Calculated properties

Task: estimate the r2SCAN with HSE06 band edges result for OsB2/c-BN (001) (remark: this method failed its lab check).
Answer: Schottky barrier Φ_n 2.53 eV and Schottky barrier Φ_p 3.26 eV

Task: estimate the r²SCAN result for Zr2Ga/3C-SiC (100).
Answer: interfacial energy per unit area (γ_int) 1.40 J/m2

Task: estimate the r2SCAN+rVV10 with HSE06 band edges result for ZrSi2-type HfGe2 (021) on tetragonal AlGaAs2 (112) [zincblende (110)] (remark: this method failed a lab check: a barrier's change between two metals on one substrate).
Answer: Schottky barrier Φ_n 0.78 eV and Schottky barrier Φ_p 0.97 eV

Q: What does r2SCAN+rVV10 with HSE06 band edges give for ZrNCl monolayer supported on Tl (0001) (remark: this method failed a lab check: a barrier's change between two contacts, against spectra)?
A: The Schottky barrier Φ_n is 0.118 eV and the Schottky barrier Φ_p is 2.763 eV.

Q: What does r2SCAN+rVV10 give for hexagonal ZrB2 (11-20) on a triclinic HfZrO4 (001) [baddeleyite (001)] substrate?
A: The shortest distance across the interface is 1.44 Å and the interface dipole is -0.41 eV.

Q: What does HSE06 + spin-orbit coupling give for the junction between In0.25Al0.3125Ga0.4375As and Al0.125Ga0.875As0.8125Sb0.1875 grown on GaAs0.625Sb0.375(001)?
A: The conduction-band offset (Al0.125Ga0.875As0.8125Sb0.1875 minus In0.25Al0.3125Ga0.4375As) is -0.047 eV, the valence-band offset (In0.25Al0.3125Ga0.4375As minus Al0.125Ga0.875As0.8125Sb0.1875) is -0.283 eV, the calculated band gap of In0.25Al0.3125Ga0.4375As is 1.248 eV and the calculated band gap of Al0.125Ga0.875As0.8125Sb0.1875 is 0.918 eV.

Q: What does r2SCAN+rVV10 give for fcc Al (110) on a pyrochlore La2Zr2O7 (110) substrate (remark: this method failed a lab check: work of separation)?
A: The work per unit area to separate the interface into two free surfaces is 1.02 J/m2.

Q: What does r2SCAN with hybrid band edges give for amorphous Sc0.6Zr0.4O1.7 on monolayer WSe2 (remark: a learned potential made the glass; this method failed its lab check)?
A: The conduction-band offset (Sc0.6Zr0.4O1.7 minus WSe2) is 1.567 eV and the valence-band offset (WSe2 minus Sc0.6Zr0.4O1.7) is 2.307 eV.

Q: What does r2SCAN+rVV10 give for the Nb-ended aluminium diboride-structured NbB2 (0001)–Mg (0001) interface?
A: The reversible work per unit area to separate the interface into two free surfaces is 3.03 J/m2, the work of adhesion W_ad (at most 2γ_metal) is 1.33 J/m2, the equilibrium contact angle is 0 degrees and the film–substrate separation is 2.44 Å.

Q: What does r2SCAN with HSE06 band edges give for RhIn/AlN (000-1) (remark: this method failed its lab check)?
A: The Schottky barrier Φ_n is 3.69 eV and the Schottky barrier Φ_p is 1.92 eV.

Q: What does r2SCAN+rVV10 give for trigonal Te (10-10) on a zircon-type ZrSiO4 (100) substrate?
A: The work per unit area to separate the interface into two free surfaces is 0.39 J/m2, the shortest distance across the interface is 3.08 Å and the interface dipole is -0.84 eV.

Task: estimate the r2SCAN+rVV10 result for wolframite InNbO4 (010) on an orthorhombic CrSBr (001) substrate.
Answer: work per unit area to separate the interface into two free surfaces 0.26 J/m2, shortest distance across the interface 3.13 Å and interface dipole 0.45 eV

Q: What does r²SCAN give for Pt3Mg on amorphous Al2O3 (remark: a learned potential made the glass; this method failed a lab check: effective work function on HfO₂)?
A: The effective metal work function is 4.457 eV.

Task: estimate the r2SCAN+rVV10 result for tetragonal AlInAs2 (112) [zincblende (110)] on top of chalcopyrite CuAlTe2 (110), fit 2 (remark: not checked against measurements).
Answer: valence-band offset (AlInAs2 minus CuAlTe2) -0.48 eV and conduction-band offset (AlInAs2 minus CuAlTe2) -0.91 eV

Task: estimate the r2SCAN+rVV10 result for orthorhombic CaAg (001) on a hexagonal CdSe (10-10) substrate.
Answer: shortest distance across the interface 2.70 Å and interface dipole -1.28 eV

Task: estimate the r2SCAN+rVV10 result for the rock salt-structured NaCl (001)–Ni (001) interface (remark: this method failed a lab check: a work of adhesion's change between two substrates).
Answer: reversible work per unit area to separate the interface into two free surfaces 0.54 J/m2, work of adhesion W_ad (at most 2γ_metal) 0.54 J/m2 and equilibrium contact angle 145 degrees

Q: What does r²SCAN give for Cd incorporated on Ga or In sites at the In0.25Ga0.75N/GaN(0001) heterojunction interface (2.85×10¹⁴/cm²) (remark: a nearly equal site gives another shift)?
A: The substitutional impurity energy on the gallium site in the bulk region of GaN, referenced to the principal interface site is 0.22 eV, the energy on the Ga site in the fifth atomic layer of GaN relative to the main interface site is 0.21 eV, the ΔE vs. main interface site (Ga site, 3rd atomic layer of GaN) is 0.17 eV, the energy of the Ga-site substitutional defect in the first atomic layer on the GaN side, relative to the primary interface site is 0.02 eV, the energy difference ΔE (Ga site in the 2nd In0.25Ga0.75N atomic plane minus main interfacial site) is 0.19 eV and the energy difference ΔE (In site in the 2nd In0.25Ga0.75N atomic plane minus main interfacial site) is 0.00 eV.

Q: What does r2SCAN+rVV10 with HSE06 band edges give for rhombohedral Bi2Se3 (0001) on top of orthorhombic Ag5SbS4 (110)?
A: The valence-band offset (Bi2Se3 minus Ag5SbS4) is 0.20 eV.

Task: estimate the HSE06 with r2SCAN's spin-orbit shift result for a vertical Cu2WS4/GaGeTe heterostructure of monolayers.
Answer: calculated band gap of GaGeTe 1.585 eV and calculated band gap of Cu2WS4 2.485 eV

Task: estimate the dielectric-dependent PBE0 result for amorphous Lu0.6Ga0.4O1.09N0.27 on SiGe (remark: a learned potential made the glass; this method failed its lab check).
Answer: calculated E_g of the dielectric 4.091 eV

Q: What does dielectric-dependent PBE0 give for amorphous Dy0.6Al0.4O0.91N0.39 on monolayer MoSe2 (remark: a learned potential made the glass; this method failed its lab check; 4f levels left out)?
A: The calculated E_g of the dielectric is 4.103 eV.

Task: estimate the HSE06 + spin-orbit coupling result for In0.9375Ga0.0625As0.75P0.25/InAs on InAs(001).
Answer: conduction-band offset (InAs minus In0.9375Ga0.0625As0.75P0.25) -0.110 eV, valence-band offset (In0.9375Ga0.0625As0.75P0.25 minus InAs) -0.034 eV, calculated band gap of In0.9375Ga0.0625As0.75P0.25 0.444 eV and calculated band gap of InAs 0.300 eV

Q: What does r²SCAN give for TaSi2 on c-BN(001)?
A: The interfacial energy per unit area (γ_int) is 4.33 J/m2.

Task: estimate the r2SCAN+rVV10 result for fcc Cu (100) on a cubic V3Sb (100) substrate.
Answer: work per unit area to separate the interface into two free surfaces 3.15 J/m2, shortest distance across the interface 2.54 Å and contact potential 0.56 eV